Compound  Space group  Functional  Remark  Result
tetragonal SrCoSi6  P4/mmm, no. 123  PET-OMat-S (machine-learned potential)  -  elastic stiffness constant C44 52.55 GPa; Poisson's ratio (Hill) 0.301; longitudinal sound speed in the polycrystalline material 6.059 km s⁻¹; transverse elastic wave velocity in the polycrystal 3.234 km s⁻¹; Debye temperature from elastic constants 421.0 K
tetragonal Rh2PdZn3  P4/mmm, no. 123  MACE-MPA-0 (machine-learned potential)  -  elastic stiffness constant C44 89.22 GPa; Poisson's ratio (Hill) 0.312; longitudinal sound speed in the polycrystalline material 4.830 km s⁻¹; transverse elastic wave velocity in the polycrystal 2.523 km s⁻¹; Debye temperature from elastic constants 348.5 K
rhombohedral BiAlO3  R3c  PET-OMAD-S (machine-learned potential)  -  elastic stiffness constant C44 64.37 GPa; Poisson's ratio (Hill) 0.269; longitudinal sound speed in the polycrystalline material 5.260 km s⁻¹; transverse elastic wave velocity in the polycrystal 2.958 km s⁻¹; Debye temperature from elastic constants 440.4 K
tetragonal In2Ga5Sb7  I-4m2, no. 119  PET-OMAD-S (machine-learned potential)  -  elastic stiffness constant C44 31.00 GPa; Poisson's ratio (Hill) 0.279; Vickers hardness predicted by an empirical model 3.561 GPa; longitudinal sound speed in the polycrystalline material 3.702 km s⁻¹; transverse elastic wave velocity in the polycrystal 2.048 km s⁻¹; Debye temperature from elastic constants 218.2 K
tetragonal Co4Al3Sn  P4/mmm, no. 123  MACE-MPA-0 (machine-learned potential)  -  elastic stiffness constant C44 104.4 GPa; Poisson's ratio (Hill) 0.295; longitudinal sound speed in the polycrystalline material 6.340 km s⁻¹; transverse elastic wave velocity in the polycrystal 3.419 km s⁻¹; Debye temperature from elastic constants 490.9 K
tetragonal Cu2CdSiSe4  I-42m, no. 121  PET-OMat-S+D3(BJ) (machine-learned potential)  -  elastic stiffness constant C44 32.52 GPa; Poisson's ratio (Hill) 0.350; longitudinal sound speed in the polycrystalline material 4.239 km s⁻¹; transverse elastic wave velocity in the polycrystal 2.035 km s⁻¹; Debye temperature from elastic constants 242.8 K
ZrTiSi  I4/mmm  PET-OMat-S (machine-learned potential)  -  elastic stiffness constant C44 78.19 GPa; Poisson's ratio (Hill) 0.278
PbZrF6  Fm-3m  DFT (PBEsol)  -  elastic stiffness constant C44 4.85 GPa; Poisson's ratio (Hill) 0.354
tetragonal TiNb3C2N2  P4/mmm, no. 123  PET-OMat-S (machine-learned potential)  -  elastic stiffness constant C44 118.2 GPa; Poisson's ratio (Hill) 0.274; longitudinal sound speed in the polycrystalline material 8.158 km s⁻¹; transverse elastic wave velocity in the polycrystal 4.553 km s⁻¹; Debye temperature from elastic constants 679.8 K
tetragonal PtCdAgZn  P4mm, no. 99  PET-MAD-S 1.6 (machine-learned potential)  -  elastic stiffness constant C44 31.26 GPa; Poisson's ratio (Hill) 0.373; longitudinal sound speed in the polycrystalline material 3.313 km s⁻¹; transverse elastic wave velocity in the polycrystal 1.492 km s⁻¹; Debye temperature from elastic constants 195.8 K
trigonal BaMgAu2In2  P-3m1, no. 164  PET-MAD-S 1.6 (machine-learned potential)  -  elastic stiffness constant C44 14.82 GPa; Poisson's ratio (Hill) 0.350; longitudinal sound speed in the polycrystalline material 3.159 km s⁻¹; transverse elastic wave velocity in the polycrystal 1.518 km s⁻¹; Debye temperature from elastic constants 172.6 K
trigonal InAl5P3Sb3  P3m1, no. 156  DFT (PBEsol)  -  elastic stiffness constant C44 27.23 GPa; Poisson's ratio (Hill) 0.287; Vickers hardness predicted by an empirical model 4.577 GPa; longitudinal sound speed in the polycrystalline material 5.122 km s⁻¹; transverse elastic wave velocity in the polycrystal 2.798 km s⁻¹; Debye temperature from elastic constants 316.5 K
Cd4S2SeTe  I-42m  MACE-MPA-0 (machine-learned potential)  -  elastic stiffness constant C44 20.52 GPa; Poisson's ratio (Hill) 0.352; longitudinal sound speed in the polycrystalline material 3.489 km s⁻¹; transverse elastic wave velocity in the polycrystal 1.668 km s⁻¹; Debye temperature from elastic constants 180.6 K
Ti4MoRu3  P4/mmm  SevenNet-l3i5 (machine-learned potential)  -  elastic stiffness constant C44 48.37 GPa; Poisson's ratio (Hill) 0.379; longitudinal sound speed in the polycrystalline material 6.075 km s⁻¹; transverse elastic wave velocity in the polycrystal 2.679 km s⁻¹; Debye temperature from elastic constants 365.4 K
trigonal Cs6OTe2  P-3m1, no. 164  DFT (PBEsol)  -  elastic stiffness constant C44 5.66 GPa; Poisson's ratio (Hill) 0.276; longitudinal sound speed in the polycrystalline material 2.247 km s⁻¹; transverse elastic wave velocity in the polycrystal 1.250 km s⁻¹; Debye temperature from elastic constants 120.5 K
tetragonal CuInSnTe4  I-4, no. 82  MACE-MPA-0 (machine-learned potential)  -  elastic stiffness constant C44 18.89 GPa; Poisson's ratio (Hill) 0.271; longitudinal sound speed in the polycrystalline material 2.741 km s⁻¹; transverse elastic wave velocity in the polycrystal 1.536 km s⁻¹; Debye temperature from elastic constants 157.2 K
LaYAuZn  F-43m  hybrid DFT (HSE06)  -  elastic stiffness constant C44 26.29 GPa; Poisson's ratio (Hill) 0.333; longitudinal sound speed in the polycrystalline material 3.494 km s⁻¹; transverse elastic wave velocity in the polycrystal 1.748 km s⁻¹; Debye temperature from elastic constants 199.1 K
tetragonal PtNi2Co3  P4/mmm, no. 123  EAM (force field)  -  elastic stiffness constant C44 102.7 GPa; Poisson's ratio (Hill) 0.345; longitudinal sound speed in the polycrystalline material 4.781 km s⁻¹; transverse elastic wave velocity in the polycrystal 2.323 km s⁻¹; Debye temperature from elastic constants 343.3 K
CaMg3Ge8  R-3m  MACE-MPA-0 (machine-learned potential)  -  elastic stiffness constant C44 18.47 GPa; Poisson's ratio (Hill) 0.319; longitudinal sound speed in the polycrystalline material 4.299 km s⁻¹; transverse elastic wave velocity in the polycrystal 2.215 km s⁻¹; Debye temperature from elastic constants 263.7 K
tetragonal Fe8Ga  I4/mmm, no. 139  PET-OMat-S (machine-learned potential)  -  elastic stiffness constant C44 101.1 GPa; Poisson's ratio (Hill) 0.270; longitudinal sound speed in the polycrystalline material 5.245 km s⁻¹; transverse elastic wave velocity in the polycrystal 2.946 km s⁻¹; Debye temperature from elastic constants 429.8 K
tetragonal WPd3Cu2  P4/mmm, no. 123  EAM (force field)  doubtful: it relaxed to a cell whose proportions differ from the given one's by over 8%  elastic stiffness constant C44 68.15 GPa; Poisson's ratio (Hill) 0.384; longitudinal sound speed in the polycrystalline material 4.174 km s⁻¹; transverse elastic wave velocity in the polycrystal 1.812 km s⁻¹; Debye temperature from elastic constants 249.4 K
trigonal Sr3S2Se  P-3m1, no. 164  PET-OMAD-S (machine-learned potential)  -  elastic stiffness constant C44 38.83 GPa; Poisson's ratio (Hill) 0.240; longitudinal sound speed in the polycrystalline material 4.650 km s⁻¹; transverse elastic wave velocity in the polycrystal 2.721 km s⁻¹; Debye temperature from elastic constants 297.1 K
tetragonal Fe3GaAl2  P4/mmm, no. 123  PET-OMat-S (machine-learned potential)  -  elastic stiffness constant C44 119.2 GPa; Poisson's ratio (Hill) 0.312; longitudinal sound speed in the polycrystalline material 6.229 km s⁻¹; transverse elastic wave velocity in the polycrystal 3.253 km s⁻¹; Debye temperature from elastic constants 473.8 K
cubic PbSi7C8  F-43m, no. 216  GFN1-xTB (tight binding)  -  elastic stiffness constant C44 155.7 GPa; Poisson's ratio (Hill) 0.238; longitudinal sound speed in the polycrystalline material 8.991 km s⁻¹; transverse elastic wave velocity in the polycrystal 5.271 km s⁻¹; Debye temperature from elastic constants 762.9 K